1. AuAl (space group P21/m), randomly placed Al atoms on Au sites, 6.0 per 100 lattice sites, or 12% of the Au sites: GGA-PBEsol (remark: the perfect host distorts too; a cell changed shape, which a film might not allow) D_calc 9.99 g/cm³, ΔV/V_0 vs. the defect-free crystal with equal site count (uncertainty ≥ 0.5 percentage points) -0.4 %
2. m-HfO2 (P21/c), film constrained in plane to the (001) net of the polar phase, biaxially strained by -1%, in its own energetically favored orientation: LDA (remark: not checked against measurements) one third of the trace of the static dielectric tensor at fixed strain 17.0, clamped out-of-plane static dielectric constant with the long axis normal to the film and the 2-fold axis in-plane 14.3, average ion-clamped dielectric constant ε_∞ 5.01, lowest eigenvalue of the clamped static dielectric tensor 14.0, second-largest principal static permittivity at constant strain 17.9, largest principal static dielectric constant at fixed strain 19.1
3. dissociation of adsorbed Hf(NH3)Cl2 into adsorbed Hf(NH2)Cl2 and H on the Hf/N-terminated HfN(100) surface: RPBE//rev-vdW-DF2 (remark: the program warned about an electronic state; the barrier may be too low, as DFT didn't follow the whole path) barrier height from the adsorbed reactant to the transition state 0.69 eV
4. surface reaction CH2NC(CH3)NC(ads) + O(ads) → CHNC(CH3)NC(ads) + OH(ads) on Ru(0001): harmonic transition-state theory on rev-vdW-DF2 (remark: this method missed its lab check on barriers) common logarithm of the rate constant of the forward reaction in s⁻¹ per site, at 200 °C and unit coverages 0.5, common logarithm of the rate constant of the forward reaction in s⁻¹ per site, at 300 °C and unit coverages 2.7, common logarithm of the rate constant of the forward reaction in s⁻¹ per site, at 400 °C and unit coverages 4.2, log10 of the reverse reaction rate per site in s⁻¹ at unit coverages and 300 °C 5.2
5. amorphous InGaZnO4 generated with a cooling rate of 3 K/ps, Zn atom (bonded to 4 O; 2.29 Å from the defect) at interstitial H (charge -1; as a hydroxyl; nearest metals Zn at 2.3 Å, Zn at 2.5 Å, In at 2.6 Å, In at 2.6 Å and Ga at 3.0 Å): LAK on r2SCAN geometries (remark: such values missed their lab check; a learned potential made the glass; it may ionize in a larger cell; metals trap two of the electrons, and in HSE06 such forms are almost never as stable as charge +1) C_Q(⁶⁷Zn) 21.4 MHz
6. gas-phase oxygen transfer Rh(acac) + N2O → RhO(acac) + N2, acac: acetylacetonate: transition-state theory with Eckart tunneling on r2SCAN-D4//ωB97X-D3(BJ) (remark: the same calculation in ωB97M-V missed its lab check on rates; a ground state's spin is unsure) log10 k_HPL at 100 °C (k in cm³/molecule/s) -12.9, log10 k_HPL at 200 °C (k in cm³/molecule/s) -13.1, log10 k_HPL at 300 °C (k in cm³/molecule/s) -13.3, log10 k_HPL at 400 °C (k in cm³/molecule/s) -13.3
7. the gas-phase dissociative electron attachment e⁻ + BBr3(OMe2) → BBr3⁻ + Me2O: PBE0-D3(BJ)//ωB97X-D3(BJ) (remark: not checked against measurements) 0 K thermochemical threshold energy -0.43 eV
8. gas-phase reaction MoCl3 → MoCl2 + Cl: a collision-limit estimate on ωB97M-V//PBE0-D3(BJ) with Lindemann falloff (remark: not checked against measurements) log₁₀ k_ub (s⁻¹), upper bound at T = 300 °C and p(N2) = 100 Pa -21.2